Within DFT-PBEsol, Ba5Ga5Sn (P-6m2, No. 187) ((0001) plane strained biaxially by -2.4%) is found to have a mean atomic volume of 29 Å³/atom. Within DFT (r2SCAN), B6P3BiSb2 (P3m1, No. 156) is found to have a mean atomic volume of 15 Å³/atom. K2TlNbO4 (I-42m, No. 121) was studied in hybrid DFT (HSE06), where its mean atomic volume equals 21 Å³/atom. HfTiMoPd (P4mm, No. 99) was studied in mBEEF, where its electronic density of states near the Fermi level (within about 0.2 eV) equals 0.620 states/eV per atom and its avg. Fermi velocity v_F equals 3.816 10⁵ m/s. Within DFT-PBEsol, Zr2ZnN (Cmcm, No. 63) is found to have a mean atomic volume of 15 Å³/atom. Ta2AlC MAX phase (P63/mmc) was studied in DFT-PBEsol, where its E_f equals -0.6 eV/atom. Within SCAN, a 2D form of bismuth(III) oxychloride (BiOCl) is found to have an EA of 4.7 eV. BaGa2PbO6 (R-3, No. 148) was studied in DFT-PBEsol, where its E_f equals -1.8 eV/atom. Within evGW@r2SCAN, AlGa3S4Br4 (Cm, No. 8) (same cell size and shape as AlGa3S4I4) is found to have a calculated lowest direct band-gap energy E_dir of 5.343 eV. Within evGW0@r2SCAN, C12H16NiO2S8 (P-1, No. 2) is found to have a calculated lowest direct band-gap energy E_dir of 1.985 eV. Within DFT (r2SCAN), PdCoNiAuIn6 (Pm, No. 6) ((001) plane strained biaxially by -1.5%) is found to have a mean atomic volume of 19 Å³/atom. TlSe-type InGaSe2 (I4/mcm) (at 0.5 GPa) was studied in hybrid DFT (HSE06), where its mean atomic volume equals 26 Å³/atom. Within DFT-PBEsol, K2NiF4-type Ca2GeO4 (I4/mmm) is found to have a strong-absorption edge at α = 10 × 10⁴ cm⁻¹ of 4.734 eV, a 589 nm reflectivity of 12.27 %, a refractive index at 589 nm of 2.078, an extinction coefficient at 589 nm of 0.000, a refractive index at 193 nm of 2.470 and an extinction coefficient at 193 nm of 0.984. NiCdF6 (R-3, No. 148) was studied in PET-OMat-S (machine-learned potential) (remark: without LO-TO splitting), where its highest Γ-point phonon frequency equals 587 cm^-1. Within DFT (r2SCAN), RbK4CuSb2 (R-3m, No. 166) is found to have a calculated energy gap of 1.3 eV. Within DFT-PBEsol, BeHg6Te7 (R3, No. 146) is found to have a unit-cell parameter a of 11.92 Å, a cell length c of 11.04 Å, a calculated density of 7.726 g/cc and a nearest-neighbor distance averaged over all atoms of 2.679 Å. Within r2SCAN+rVV10, VZrPt2S8 (P3m1, No. 156) is found to have a net magnetic moment μ of 0.1 μB per atom. Nb4Ti4Ru4Al3Ga (P-43m, No. 215) was studied in DFT (r2SCAN), where its net magnetic moment μ equals 0.5 μB per atom. Within DFT (LDA), sodium bismuth disulfide (NaBiS2) (Cmmm, No. 65) (remark: doubtful: it includes the strain energy of another functional's geometry) is found to have an energy relative to the ordered I41/amd structure of -7.138 meV per atom. ScVNO (P4/mmm, No. 123) was studied in PBEsol+DMFT, where its largest local d moment surviving at long times in the paramagnet equals 2.760 μ_B and its maximum short-time (τ = 0) d-shell moment equals 2.889 μ_B. CuBi (Pmma, No. 51) ((001) plane strained biaxially by -2%) was studied in DFT (LDA) (remark: doubtful), where its electronic density of states near the Fermi level (within about 0.2 eV) equals 0.317 states/eV per atom. Within hybrid DFT (HSE06), Ti2PtNiSi2 (R3m, No. 160) (-1.2% uniaxial strain parallel to [11-20]) is found to have a strong-absorption edge at α = 10 × 10⁴ cm⁻¹ of 1.966 eV, a 589 nm reflectivity of 50.58 %, a refractive index at 589 nm of 5.744, an extinction coefficient at 589 nm of 1.003, a refractive index at 193 nm of 1.875 and an extinction coefficient at 193 nm of 2.213. Within SCAN, Sn2Ge2SSe3 (I4/mmm, No. 139) (at 2 gigapascals) is found to have a mean atomic volume of 23 Å³/atom. Within hybrid DFT (HSE06), caesium bromide (CsBr) (Pm-3m, No. 221) (same cell size and shape as TlBr) is found to have a nearest-neighbor distance averaged over all atoms of 3.494 Å and an average nearest-neighbor distance at the 8-coordinate Cs site of 3.494 Å.